{"formula": "La2Rh4Ge3Bi", "sg": "P-4m2", "xc": "DFT-r2SCAN", "absolute value of the nuclear quadrupole coupling constant of bismuth [MHz]": 451, "highest Bi NQR frequency [MHz]": 75.2}
{"formula": "Tm₂Pd₂In", "sg": "No. 127", "xc": "DFT-r2SCAN", "absolute value of the nuclear quadrupole coupling constant of indium [MHz]": 185, "highest In NQR frequency [MHz]": 30.8}
{"formula": "RbBa₂PtO₄", "sg": "No. 139", "xc": "DFT-r2SCAN", "absolute value of the nuclear quadrupole coupling constant of barium [MHz]": 26.7, "highest Ba NQR frequency [MHz]": 13.4, "zz component of the O electric-field-gradient tensor in its principal axis system [×10²¹ V/m²]": 7.05, "quadrupole asymmetry parameter for oxygen": 0.62, "absolute value of the nuclear quadrupole coupling constant of oxygen [MHz]": 4.37, "highest O NQR frequency [MHz]": 1.23}
{"formula": "C₁₈H₁₂BrN₅O", "sg": "No. 2", "xc": "r2SCAN+rVV10", "absolute value of the nuclear quadrupole coupling constant of bromine [MHz]": 545, "highest Br NQR frequency [MHz]": 273}
{"formula": "ScIrZn", "sg": "P-62m", "xc": "DFT-r2SCAN", "absolute value of the nuclear quadrupole coupling constant of zinc [MHz]": 16.4, "highest Zn NQR frequency [MHz]": 4.52}
{"formula": "CoGaSn₂Te", "sg": "No. 123", "xc": "DFT-r2SCAN", "absolute value of the nuclear quadrupole coupling constant of gallium [MHz]": 104, "highest Ga NQR frequency [MHz]": 52.0, "zz component of the Sn electric-field-gradient tensor in its principal axis system [×10²¹ V/m²]": -51.0, "quadrupole asymmetry parameter for tin": 0.08, "zz component of the Te electric-field-gradient tensor in its principal axis system [×10²¹ V/m²]": 7.86, "quadrupole asymmetry parameter for tellurium": 0.00}
{"formula": "MnPt₃Ge", "sg": "No. 2", "xc": "DFT-r2SCAN", "absolute value of the nuclear quadrupole coupling constant of germanium [MHz]": 34.0, "highest Ge NQR frequency [MHz]": 5.67}
{"formula": "HfPd7As2", "sg": "I4/mmm", "xc": "DFT-r2SCAN", "absolute value of the nuclear quadrupole coupling constant of arsenic [MHz]": 24.2, "highest As NQR frequency [MHz]": 12.1}
{"formula": "KMo₂SbO₈", "sg": "No. 2", "xc": "DFT-r2SCAN", "absolute value of the nuclear quadrupole coupling constant of antimony [MHz]": 415, "highest Sb NQR frequency [MHz]": 124}
{"formula": "CuScSnTe3", "sg": "Pnma", "xc": "r2SCAN+rVV10", "absolute value of the nuclear quadrupole coupling constant of scandium [MHz]": 5.42, "highest Sc NQR frequency [MHz]": 1.10, "zz component of the Sn electric-field-gradient tensor in its principal axis system [×10²¹ V/m²]": 3.36, "quadrupole asymmetry parameter for tin": 0.27}
{"formula": "Rb₃BAsP", "sg": "No. 9", "xc": "r2SCAN+rVV10", "absolute value of the nuclear quadrupole coupling constant of arsenic [MHz]": 12.8, "highest As NQR frequency [MHz]": 6.77, "zz component of the P electric-field-gradient tensor in its principal axis system [×10²¹ V/m²]": -2.65, "quadrupole asymmetry parameter for phosphorus": 0.13}
{"formula": "Cs2Na2ThSe4", "sg": "C2/m", "xc": "r2SCAN+rVV10", "absolute value of the nuclear quadrupole coupling constant of sodium [MHz]": 0.905, "highest Na NQR frequency [MHz]": 0.461, "zz component of the Th electric-field-gradient tensor in its principal axis system [×10²¹ V/m²]": 18.2, "quadrupole asymmetry parameter for thorium": 0.31, "absolute value of the nuclear quadrupole coupling constant of thorium [MHz]": 1368, "highest Th NQR frequency [MHz]": 403}